Simulation summary

RPBE//rev-vdW-DF2 predicts that CH3OH on the Ru(0001) surface at a 2,4-dimethylpentadienyl precoverage of 1.3 nm⁻² (1.59 nm² cell, dmpd: 2,4-dimethylpentadienyl) (remark: the same calculation in rev-vdW-DF2 missed its lab check on clean surfaces; the clean surface's cell may differ in width) has an adsorption energy difference from the bare surface (positive if weaker) of 0.18 eV.

transition-state theory on r2SCAN+rVV10 gives the reaction O-Fe(C5H5)* + H2O → O-Fe(OH)* + CpH (co-reactant's ligand exchange; following O-H* + FeCp2 → O-Fe(C5H5)* + CpH; the grafted Fe is bonded to one O and one OH of the surface) on hydroxylated (101) surface of α-cristobalite SiO2, 4.9 OH nm⁻², all single silanols (surface supercell of 1.63 nm²) (remark: this method missed its lab check on barriers; the products lie above the transition state) a log10 k_int (k_int in s⁻¹, from an intermediate) at 400 °C of 7.4.

r2SCAN+rVV10 predicts that bixbyite-type Y2O3(111) prefluorinated with 3.1 F/nm² in bridge sites, after uptake of 1.0 HF/nm² (cell area 1.94 nm²) has a mean Bader charge before modification of surface O bonded to 1 H of the added atoms of -1.46 e, a mean Bader charge of surface O bonded to 1 added H, after modification of -1.36 e, a ⟨d(O–Y)⟩ of the intact back bonds before modification for surface O bonded to 1 of the added H atoms of 2.209 Å and a mean O–Y back-bond length after modification, intact back bonds of surface O bonded to 1 added H of 2.442 Å.

r2SCAN+rVV10 predicts that Pca2₁ Hf0.5Zr0.5O2 with 12.5% La on cation sites, compensated by vacancies on 3.12% of O sites ((111) film, +2% biaxial strain, Hf14Zr14La4O62 SQS cell, homogeneous polarization switching via Pbcm with O crossing the cation planes) (remark: the polar phase is strongly distorted; includes an atom's hop to another site) has a volume per cation at the transition state of 35.37 Å^3 and a calculated electronic band gap (at the transition state) of 3.6 eV.

r²SCAN gives Zr on La's site next to interstitial O in hexagonal La2O3 in P-3m1 (charge +1, at a 6-fold site of O, C1 symmetry, atom: the defect's O, with 1 O, 1 Zr and 3 La as neighbours) a largest eigenvalue of the on-site force-constant matrix (all other atoms held fixed) of 27.8 eV/Å², an intermediate principal value of the onsite force-constant tensor Φ_ii (all other atoms clamped) of 8.93 eV/Å² and a minimum principal value of the onsite force-constant tensor Φ_ii (all other atoms clamped) of 5.10 eV/Å².

DD-PBE0 on HSE06 geometries predicts that Re_i in diamond cubic Si in Fd-3m (charge 0, spin 1/2, about D2 symmetry, nucleus: Si with 4 Si at 2.35 to 2.36 Å, 4.5 Å from the atom with the most spin, mean of 4 alike, the higher in axial coupling's size of 2 such) (remark: the isotropic part lacks core polarization) has an isotropic hyperfine constant a(²⁹Si) of -22.7 MHz and a ²⁹Si anisotropic HFCC A_aniso (A∥ = A_iso + 2A_aniso) of -0.61 MHz.

r2SCAN molecular dynamics gives the recoil ejection of MoF from the surface of monolayer of MoS2 with S replaced by F at 2.9 per nm² (outward-normal kick to the whole MoF group incl. shared ligands, 3 Mo-S, 2 Mo-F and 1 F-Mo bonds to the surface, Mo 1.51 Å below the highest atom, 1.40 nm² cell, 0 K, one trajectory, 11.29 eV recoil, departing fragment = kicked atoms plus ligands that stayed on them, minus any that broke away) a rise of the departing fragment at a time of 133.88 fs of 3.53 Å, a rise of the departing fragment at a time of 164.79 fs of 4.04 Å, a rise of the departing fragment at a time of 193.4 fs of 4.55 Å, a rise of the departing fragment at a time of 231.2 fs of 5.03 Å and a rise of the departing fragment at a time of 267.16 fs of 5.52 Å.

HSE06 ΔSCF on r2SCAN+rVV10 geometries predicts that a Ta atom (bonded to H and 5 Cl) of intact adsorbed TaCl5 on Si0.5Ge0.5(100)-(2×1):H with one H per dimer atom (coverage 0.82 × 10¹⁴ cm⁻²) (remark: not checked against measurements; one random arrangement of the alloy; less sure, as electrons probably drifted into a level that the hole pulls down; less sure for a transition metal in a compound) has an E_B(Ta 4f7/2) − E_B(Ta 4f7/2 of Ta bonded to 5 Cl in gas-phase TaCl5) of -2.34 eV.

r²SCAN gives interstitial fluorine (F_i) diffusion in MoN in Pnma (transition state (highest barrier) for (100) in-plane diffusion, F surrounded by 2 Mo and 4 N, host N off its lattice positions) a d_min(F-Mo) of 1.92 Å, a d_min(F-N) of 1.99 Å, an off-centre distance of fluorine from the closest ideal nitrogen site (vacated) of 1.16 Å and a site-to-site distance d for the F jump of 1.90 Å.

PBEsol on rescaled r2SCAN geometries gives a substrate-free layer, 1.12 nm thick, parallel to the (111) plane of RuAl in Pm-3m (thickness 13 atomic layers, two Al-terminated surfaces, plus an ordered top-side F adlayer, areal density 6.5 at./nm², T = 300 K, I ∥ [1-21]) (remark: not checked against measurements) a conductance per unit width in the ballistic limit of 11.1 G₀/nm, a ballistic conductance per unit area of 0.767 ×10¹⁵ S/m², a specific ballistic conductance (G/A) divided by its bulk value of 0.558, a conductivity ratio σ/σ_bulk assuming equal, constant relaxation times of 0.277 and a G_bal/G_bal,clean along the same crystal direction of 1.08.

r²SCAN gives interstitial O near the orthorhombic HfO2(100)/amorphous SiO2 interface (site 0.5 Å deep on the a-SiO2 side of interface 1, coordination 1 Hf + 1 O for q = +1, 1 Hf + 1 Si for q = -2) (remark: one site in one model; shallow levels aren't counted) a most stable charge state for E_F at the valence band maximum of orthorhombic HfO2 of 1 e and a lowest-formation-energy charge state at the CBM of orthorhombic HfO2 of -2 e.

PBEsol on HSE06 geometries gives Zn_Zr in monoclinic ZrO2 (charge -1, spin 1/2, about C1 symmetry, nucleus: Zr with 7 O at 2.06 to 2.28 Å, 2.13 Å from the atom with the most spin) (remark: this charge is never the stable one) an e²qQ/h (⁹¹Zr) of 17.4 MHz and a ∫(ρ↑ − ρ↓) dV over the atom's Voronoi cell of -0.008 electrons.